Calculated properties

* WGe$_{2}$ (tungsten digermanide) (space group I4/mmm, #139): DFT (LDA) volume 15 Å^3/atom
* Ba$_{2}$CdB$_{2}$O$_{6}$ (space group C2/m, #12): MACE-MPA-0 (machine-learned potential) volume 14 Å^3/atom
* Ga6Se5S (space group P3m1), at 3 GPa: HSE06+D3(BJ) volume 22 Å^3/atom
* SrGaAlS4 (space group P4/nbm): PET-MAD-S 1.6 (machine-learned potential) volume 24 Å^3/atom
* Ba2GaAl (space group R3m), +1.5% biaxial strain in the (0001) plane: PET-OMat-S (machine-learned potential) volume 42 Å^3/atom
* Au$_{2}$InAl$_{3}$ (space group P$\bar{4}$m2, #115): DFT (LDA) volume 19 Å^3/atom
* MgTiRhAl (space group F$\bar{4}$3m, #216): LAK volume 15 Å^3/atom
* MgLaCuP$_{2}$ (space group P3m1, #156), -2.4% biaxial strain in the (11-20) plane: r²SCAN+SOC volume 20 Å^3/atom